Computed values

BaAl2TiO6 [C2/c]; r2SCAN; electrons per atom (filled shells, Ba 5p) 5.9; band centre from the valence band top (filled shells, Ba 5p) -10.30 eV; electrons per atom (filled shells, Al 3p) 0.7; band centre from the valence band top (filled shells, Al 3p) -3.25 eV; electrons per atom (filled shells, Ti 3d) 2.1; band centre from the valence band top (filled shells, Ti 3d) -2.68 eV
K7SrBi2B15O30 [#155]; r2SCAN; mean Bader charge (K) 0.89 e; mean Bader charge (Sr) 1.69 e; mean Bader charge (Bi) 2.08 e; mean Bader charge (B) 2.41 e; mean Bader charge (O) -1.61 e